{"formula": "CoMnB2P2", "sg": "Pm", "xc": "PBEsol", "cell volume per atom [Å^3/atom]": 10.2}
{"formula": "Al3PAs2", "sg": "Imm2", "case": "at 1.5 GPa", "xc": "CHGNet 0.3.0 (machine-learned potential)", "cell volume per atom [Å^3/atom]": 22.0}